Q: What does PBEsol on r2SCAN+rVV10 geometries give for a free-standing (101) film of 8 cation layers cut from polar orthorhombic (Pca21) HfO2 (polar axis c, with 3 H2O taken up on each face and 1 × (H⁺ taken off on the positive face and H⁺ added on the negative face) per 36 Å² cell) (remark: not checked against measurements; some molecules are loosely bound and turn easily; sensitive to the arrangement of H)?
A: The vacuum level (VL) offset of the +P face with respect to the −P face is 0.89 eV.

Task: estimate the PBEsol on r2SCAN+rVV10 geometries result for a freestanding ZrO$_2$ membrane with (101) faces and 8 cation layers, derived from the polar oIII polymorph (Pca2_1) (polar c axis, OH⁻ groups added to the positive face and H⁺ ions to the negative face, 1 of each per 37 Å² surface cell) (remark: not checked against measurements; sensitive to the arrangement of H).
Answer: vacuum level (VL) offset of the +P face with respect to the −P face 0.02 eV

Task: estimate the r2SCAN+rVV10 result for a freestanding Hf$_{0.5}$Zr$_{0.5}$O$_2$ membrane with (101) faces and 4 cation layers, derived from the polar oIII polymorph (Pca2_1) (c-axis polarization, alternating hafnium and zirconium planes, uptake of 3 H$_2$O per face, negative face gaining 1 H⁺ from the positive face, both per 37 Å² cell) (remark: not checked against measurements; sensitive to the arrangement of H).
Answer: vacuum level (VL) offset of the +P face with respect to the −P face 1.12 eV and ΔIP vs. bare film (bulk VBM reference, mean of both surfaces) -0.15 eV